DFT results

| Compound | Case | Functional | Remark | Result |
|---|---|---|---|---|
| amorphous In-Ga-Zn oxide (In:Ga:Zn = 3:2:1) | In atom (with a share of the trapped electrons; neighbours O at 2.06, 2.20, 2.25, 2.26 and 2.42 Å; nearest metal In at 2.93 Å; 3.33 Å from the defect) at an O vacancy holding one H (charge -1; as H on metal; the missing O was bonded to 2 In and 1 Ga; nearest metals Ga at 1.9 Å, In at 2.3 Å, In at 2.3 Å, In at 3.3 Å and In at 3.5 Å) | DFT (r2SCAN) | not checked against measurements; a learned potential made the glass; it may ionize in a larger cell; metals trap two of the electrons, and in HSE06 such forms are almost never as stable as charge +1; without the cell's charged background, about 0.2 eV higher per unit of positive charge; with the core hole its sign may differ | initial-state In 1s binding energy relative to the average for indium in the defect-free film 0.12 eV; In 1s BE shift (initial state only, same atom, defective minus pristine) 0.21 eV |
| indium zinc oxide (amorphous, 5 In per 1 Zn) | In atom (bonded to 5 O and 1 H; to 6 O without the defect; 2.40 Å from the defect) at interstitial H (charge -1; as H on metal; nearest metals In at 1.8 Å, In at 2.3 Å, In at 2.4 Å, In at 3.6 Å and In at 3.7 Å) | DFT (r2SCAN) | not checked against measurements; a learned potential made the glass; usually not the lowest form at this charge; includes a lasting rearrangement of the glass; without the cell's charged background, about 0.2 eV higher per unit of positive charge; with the core hole its sign may differ | initial-state In 1s binding energy relative to the average for indium in the defect-free film 0.29 eV; In 1s BE shift (initial state only, same atom, defective minus pristine) 0.53 eV |
| amorphous In-Ga oxide (In:Ga = 3:1) | In atom (bonded to 5 O; 3.47 Å from the defect) at an O vacancy (charge +2; the missing O was bonded to 4 In; nearest metals In at 2.5 Å, In at 2.6 Å, In at 2.7 Å, In at 2.8 Å and Ga at 2.9 Å) | DFT (r2SCAN) | not checked against measurements; a learned potential made the glass; without the cell's charged background, about 0.2 eV higher per unit of positive charge; with the core hole its sign may differ | initial-state In 1s binding energy relative to the average for indium in the defect-free film -0.33 eV; In 1s BE shift (initial state only, same atom, defective minus pristine) 0.04 eV |
| In-Ga-Zn oxide (amorphous, 10:1:1 metal atomic ratio) | In atom (bonded to 6 O; 3.29 Å from the defect) at an O vacancy (charge +2; the missing O was bonded to 3 In; nearest metals In at 1.8 Å, In at 2.4 Å, In at 2.5 Å, In at 3.2 Å and In at 3.3 Å) | DFT (r2SCAN) | not checked against measurements; a learned potential made the glass; without the cell's charged background, about 0.2 eV higher per unit of positive charge; with the core hole its sign may differ | initial-state In 1s binding energy relative to the average for indium in the defect-free film -0.16 eV; In 1s BE shift (initial state only, same atom, defective minus pristine) -0.21 eV |
| In-Ga-Zn oxide (amorphous, 4:1:1 metal atomic ratio) | In atom (bonded to 5 O; to 6 O without the defect; 2.39 Å from the defect) at an O vacancy (charge 0; the missing O was bonded to 3 In and 2 Zn; nearest metals In at 1.5 Å, In at 2.3 Å, In at 2.4 Å, Zn at 2.4 Å and Zn at 2.5 Å) | DFT (r2SCAN) | not checked against measurements; a learned potential made the glass; with the core hole its sign may differ | initial-state In 1s binding energy relative to the average for indium in the defect-free film 0.09 eV; In 1s BE shift (initial state only, same atom, defective minus pristine) 0.40 eV |
| In-Ga-Zn oxide (amorphous, 5:1:3 metal atomic ratio) | In atom (with a share of the trapped electrons; neighbours O at 2.16, 2.23, 2.24, 2.25 and 2.52 Å; nearest metal Zn at 2.75 Å; 2.0 Å from the defect) at an O vacancy (charge 0; the missing O was bonded to 3 In and 1 Zn; nearest metals Zn at 1.7 Å, In at 2.0 Å, In at 2.2 Å, In at 2.8 Å and Zn at 3.0 Å) | DFT (r2SCAN) | not checked against measurements; a learned potential made the glass; it may ionize in a larger cell; with the core hole its sign may differ | initial-state In 1s binding energy relative to the average for indium in the defect-free film 0.11 eV; In 1s BE shift (initial state only, same atom, defective minus pristine) 0.12 eV |
| amorphous In$_2$O$_3$ (a-In$_2$O$_3$) | In atom (bonded to 5 O; to 6 O without the defect; 3.93 Å from the defect) at an O vacancy (charge +2; the missing O was bonded to 4 In; nearest metals In at 2.1 Å, In at 2.3 Å, In at 2.6 Å, In at 2.7 Å and In at 3.3 Å) | DFT (r2SCAN) | not checked against measurements; a learned potential made the glass; without the cell's charged background, about 0.2 eV higher per unit of positive charge; with the core hole its sign may differ | initial-state In 1s binding energy relative to the average for indium in the defect-free film -0.05 eV; In 1s BE shift (initial state only, same atom, defective minus pristine) -0.10 eV |
| indium gallium oxide (amorphous, 2 In per 1 Ga) | In atom (bonded to 6 O; 3.39 Å from the defect) at an O vacancy (charge +2; the missing O was bonded to 2 In and 1 Ga; nearest metals Ga at 2.0 Å, In at 2.0 Å, In at 2.5 Å, In at 3.4 Å and In at 3.4 Å) | DFT (r2SCAN) | not checked against measurements; a learned potential made the glass; without the cell's charged background, about 0.2 eV higher per unit of positive charge; with the core hole its sign may differ | initial-state In 1s binding energy relative to the average for indium in the defect-free film -0.16 eV; In 1s BE shift (initial state only, same atom, defective minus pristine) 0.13 eV |
| indium gallium oxide (amorphous, 1 In per 2 Ga) | In atom (with a share of the trapped electrons; neighbours O at 2.12, 2.14, 2.14, 2.15 and 2.40 Å; nearest metal Ga at 2.68 Å; 2.22 Å from the defect) at an O vacancy (charge 0; the missing O was bonded to 1 In and 2 Ga; nearest metals Ga at 1.2 Å, In at 2.2 Å, Ga at 2.6 Å, Ga at 2.8 Å and Ga at 3.5 Å) | DFT (r2SCAN) | not checked against measurements; a learned potential made the glass; with the core hole its sign may differ | initial-state In 1s binding energy relative to the average for indium in the defect-free film -0.46 eV; In 1s BE shift (initial state only, same atom, defective minus pristine) 0.19 eV |
| indium zinc oxide (amorphous, 2 In per 1 Zn) | In atom (bonded to 4 O; to 5 O without the defect; 2.78 Å from the defect) at an O vacancy (charge +2; the missing O was bonded to 3 In and 1 Zn; nearest metals In at 2.3 Å, Zn at 2.4 Å, In at 2.7 Å, In at 2.8 Å and In at 3.0 Å) | DFT (r2SCAN) | not checked against measurements; a learned potential made the glass; includes a lasting rearrangement of the glass; without the cell's charged background, about 0.2 eV higher per unit of positive charge; with the core hole its sign may differ | initial-state In 1s binding energy relative to the average for indium in the defect-free film 0.29 eV; In 1s BE shift (initial state only, same atom, defective minus pristine) 0.58 eV |
| In-Ga-Zn oxide (amorphous, 3:1:1 metal atomic ratio) | In atom (neighbours O at 2.07, 2.08, 2.10, 2.13 and 2.23 Å; nearest metal Zn at 3.05 Å; 2.74 Å from the defect) at interstitial H (charge +1; as a hydroxyl; nearest metals In at 2.6 Å, Ga at 2.7 Å, In at 2.7 Å, In at 2.9 Å and In at 3.0 Å) | DFT (r2SCAN) | not checked against measurements; a learned potential made the glass; without the cell's charged background, about 0.2 eV higher per unit of positive charge; with the core hole its sign may differ | initial-state In 1s binding energy relative to the average for indium in the defect-free film 0.45 eV; In 1s BE shift (initial state only, same atom, defective minus pristine) 0.54 eV |
| In-Ga-Zn oxide (amorphous, 2:1:3 metal atomic ratio) | In atom (bonded to 5 O; 3.79 Å from the defect) at interstitial H (charge -1; as H on metal; nearest metals Zn at 1.7 Å, In at 1.9 Å, Zn at 2.9 Å, Zn at 3.4 Å and Ga at 3.5 Å) | DFT (r2SCAN) | not checked against measurements; a learned potential made the glass; usually not the lowest form at this charge; includes a lasting rearrangement of the glass; without the cell's charged background, about 0.2 eV higher per unit of positive charge; with the core hole its sign may differ | initial-state In 1s binding energy relative to the average for indium in the defect-free film -0.18 eV; In 1s BE shift (initial state only, same atom, defective minus pristine) -0.09 eV |
| indium gallium oxide (amorphous, 1 In per 1 Ga) | In atom (bonded to 5 O; 3.39 Å from the defect) at an O vacancy with one H 3.0 Å away (charge +1; as H on metal; the missing O was bonded to 2 In and 2 Ga; the metals nearest to the vacant site are In at 2.2 Å, Ga at 2.4 Å, Ga at 2.4 Å, In at 2.8 Å and Ga at 3.4 Å) | DFT (r2SCAN) | not checked against measurements; a learned potential made the glass; without the cell's charged background, about 0.2 eV higher per unit of positive charge; with the core hole its sign may differ | initial-state In 1s binding energy relative to the average for indium in the defect-free film 0.03 eV; In 1s BE shift (initial state only, same atom, defective minus pristine) -0.12 eV |
| In-Ga-Zn oxide (amorphous, 1:1:2 metal atomic ratio) | In atom (neighbours O at 2.07, 2.12, 2.15, 2.22, 2.26 and 2.52 Å; nearest metal Zn at 3.12 Å), undefected host, quenched structure no. 8 | DFT (r2SCAN) | not checked against measurements; a learned potential made the glass | initial-state In 1s binding energy relative to the average for indium in the defect-free film -0.04 eV |
| amorphous InGaZnO4 of low density (5.24 g/cm³) | In atom (with a share of the trapped electrons; neighbours O at 2.11, 2.21, 2.27 and 2.59 Å; H at 2.08 Å; nearest metal In at 2.84 Å; 1.55 Å from the defect) at an O vacancy holding one H (charge -1; as H on metal; the missing O was bonded to 2 In and 1 Zn; nearest metals In at 1.5 Å, In at 1.8 Å, Zn at 2.1 Å, Ga at 3.3 Å and Zn at 3.5 Å) | DFT (r2SCAN) | not checked against measurements; a learned potential made the glass; it may ionize in a larger cell; metals trap two of the electrons, and in HSE06 such forms are almost never as stable as charge +1; without the cell's charged background, about 0.2 eV higher per unit of positive charge; with the core hole its sign may differ | initial-state In 1s binding energy relative to the average for indium in the defect-free film 0.34 eV; In 1s BE shift (initial state only, same atom, defective minus pristine) 0.58 eV |